Calculated properties

| Formula | Symmetry | System | Theory | Remark | Result |
|---|---|---|---|---|---|
| the reaction SiI2N(CH3)2* → SiIN(CH3)2* + I* on Si-terminated HfSi(210) (axes b < c < a) | - | - | RPBE//rev-vdW-DF2 | no saddle, as the path falls straight to the products | maximum energy along the proposed reaction path, relative to the adsorbed reactant 0.07 eV |
| one sulfur atom incorporated on the titanium sublattice of Ti5Si3 at 0.2 Å below the Si/Ti-terminated (0001) face | - | S shifts off the site during geometry optimization | rev-vdW-DF2 | - | height of S relative to the top atomic plane of the clean surface -1.09 Å; Δr(S) relative to the lattice site 1.95 Å; closest sulfur–titanium contact distance 2.30 Å; partial charge on S from Bader analysis -1.25 e; maximum host-atom displacement 0.24 Å |
| gaseous W(PH2)Cl4 | - | - | ωB97M-V//ωB97X-D3(BJ) | - | ground-state spin multiplicity 2 |
| a-Ga-Zn-O (cation ratio Ga:Zn = 1:1) | - | O atom (bonded to 1 Ga and 2 Zn; 3.81 Å from the defect) at interstitial H (charge -1; as a hydroxyl; nearest metals Zn at 2.4 Å, Ga at 2.4 Å, Zn at 2.4 Å, Zn at 2.6 Å and Ga at 3.2 Å) | r2SCAN meta-GGA | such values missed their lab check; a learned potential made the glass; metals trap two of the electrons; includes a lasting rearrangement of the glass; the sign means little, as η is near 1 | ¹⁷O NMR quadrupolar coupling parameter C_Q 5.15 MHz; EFG asymmetry parameter η 0.93 |
| reaction Al(CH3CH(CH2)CH3)* → Al* + CH3CH(CH2)CH3* on Al/Cu-terminated η2-CuAl(001) (axes b < c < a) | - | - | rev-vdW-DF2 | this method puts whole depositions too far uphill | reaction energy E_rxn, non-interacting separate adsorbates -0.25 eV |
| the reaction AlI3* + NiCl2* → AlClI3* + NiCl* on Al-terminated Ni2Al3(10-11) | - | - | harmonic transition-state theory on RPBE//rev-vdW-DF2 | further bonds break past the saddle | log10 of the forward rate constant in site⁻¹ s⁻¹ at 200 °C and unit coverages -3.0; log10 of the forward rate constant in site⁻¹ s⁻¹ at 300 °C and unit coverages -0.2; log10 of the forward rate constant in site⁻¹ s⁻¹ at 400 °C and unit coverages 1.7 |
| Pt(CH2CHCH2)2* on Si-terminated PtSi(011) (b < a < c) at a preadsorbed Cl coverage of 5.7 nm⁻² | - | slab area 1.58 × 10⁻¹⁴ cm² per cell | RPBE//rev-vdW-DF2 | the same calculation in rev-vdW-DF2 missed its lab check on clean surfaces | adsorption energy E_ads (negative = bound) 2.23 eV; change in adsorption energy relative to the clean surface (positive = weaker binding) 4.64 eV |
| ferroelectric Pca2_1 Hf0.5Zr0.5O2(001) film sandwiched between Ag(111) electrodes under short-circuit conditions | - | 8 cation planes thick, ordered alloy, fcc Ag strained to fit the film, abrupt single-domain model, polarization counted from cubic fluorite, polarized from bottom to top, with one O moved from the film's outermost layer into the electrode at the top interface, one per 79 Å², neutral cell | r2SCAN+rVV10 | this method missed its lab check; includes a change in the film far from the defect | reaction energy for oxygen transfer from the film into the electrode 4.42 eV |
| V_O filled by one H in amorphous In-Ti-O, In:Ti = 5:1 | - | mean across sites | HISS + transition-state theory with r2SCAN prefactors | a learned potential made the glass; not checked against measurements; in r2SCAN it would probably ionise first at some sites | log10 of the hop rate (s⁻¹) for the lowest-barrier jump of metal-bound H to form a hydroxyl, charge state +1, 100 °C -3.3; log10 of the hop rate (s⁻¹) for the lowest-barrier jump of metal-bound H to form a hydroxyl, charge state +1, 250 °C 1.4; log10 of the hop rate (s⁻¹) for the lowest-barrier jump of metal-bound H to form a hydroxyl, charge state +1, 400 °C 4.1 |
| an O vacancy with added 2 H near the interface of Si4O5N2 on Si(001) | - | 1.5 Å into the amorphous Si4O5N2 from interface 1 | r2SCAN meta-GGA | one site in one model; one charge is only metastable; its depth differs with its charge; the same calculation in HSE06 missed its lab check | defect level (+1/0) above EV of silicon -1.57 eV |
| Ni | Fm-3m | P interstitial (P_i), FM, lowest-energy site, P coordinated by 6 Ni | RPBE | rough, from a coarse k-mesh | relaxation volume ΔV_rel 18.8 Å3 |
| a-In-Ga-O (cation ratio In:Ga = 3:1) | - | O atom (bonded to 2 In and 1 Ga; to 3 In and 1 Ga without the defect; 3.08 Å from the defect) at an O vacancy with one H 2.3 Å away (charge -1; as H on metal; the missing O was bonded to 4 In; the metals nearest to the vacant site are Ga at 1.6 Å, In at 2.2 Å, In at 2.3 Å, In at 2.6 Å and In at 3.7 Å) | LAK on r2SCAN geometries | such values missed their lab check; a learned potential made the glass; it may ionize in a larger cell; metals trap two of the electrons, and in HSE06 such forms are almost never as stable as charge +1 | ¹⁷O NMR quadrupolar coupling parameter C_Q 3.25 MHz |